[r2SCAN on HSE06 geometries] BN (boron nitride) (space group F-43m, #216), titanium substituting for boron, charge -1, spin 1, about Td symmetry, nucleus: B with 4 N at 1.56 to 1.57 Å, 3.61 Å from the atom with the most spin, mean of 6 alike (remark: in a test radical the isotropic part was over 25% off the all-electron value): isotropic ¹¹B hyperfine coupling constant = 0.23 MHz, b(¹¹B) (A∥ = a + 2b) = 0.50 MHz
[r2SCAN on HSE06 geometries] β-silicon carbide, boron–boron defect pair (B_Si–B_Si), 3C polytype, charge -1, spin 1/2, about Cs symmetry, nucleus: B with 3 C at 1.65 to 1.66 Å, part of the defect, 2.48 Å from the atom with the most spin (remark: in a test radical the isotropic part was over 25% off the all-electron value): isotropic ¹¹B hyperfine coupling constant = -3.74 MHz, b(¹¹B) (A∥ = a + 2b) = 3.36 MHz
[PBEsol on HSE06 geometries] HfSiO4 (hafnium silicate) (space group I41/amd, #141), phosphorus–boron defect pair (P_Si–B_Si), charge -1, spin 1/2, about C1 symmetry, nucleus: B with 4 O at 1.50 to 1.51 Å, part of the defect, 3.79 Å from the atom with the most spin (remark: this charge is never the stable one): isotropic ¹¹B hyperfine coupling constant = -0.07 MHz, b(¹¹B) (A∥ = a + 2b) = 0.28 MHz, e²qQ/h for ¹¹B = -0.20 MHz, atomic spin population (Voronoi partitioning) = 0.000 electrons
[r2SCAN on HSE06 geometries] w-aluminum nitride, boron–boron defect pair (B_Al–B_Al), charge +1, spin 1/2, about C1 symmetry, nucleus: B with 4 N at 1.60 to 1.66 Å, part of the defect, 1.6 Å from the atom with the most spin (remark: in a test radical the isotropic part was over 25% off the all-electron value): isotropic ¹¹B hyperfine coupling constant = -26.4 MHz, b(¹¹B) (A∥ = a + 2b) = 2.38 MHz